crystal & case & functional & remark & thermodynamic transition level ε(+1/0) relative to the valence band maximum of amorphous InGa$_3$Zn$_2$O$_8$ [eV] & thermodynamic transition level ε(0/-1) relative to the valence band maximum of amorphous InGa$_3$Zn$_2$O$_8$ [eV] \\
\hline
N on O's site near the interface of amorphous HfO2 on amorphous InGa3Zn2O8 & 2.3 Å into the amorphous InGa3Zn2O8 from interface 1 & HSE06 & one site in one model; the glass itself may hold the carrier; includes a wider rearrangement of the stack; this method missed its lab check & 2.31 & 2.53 \\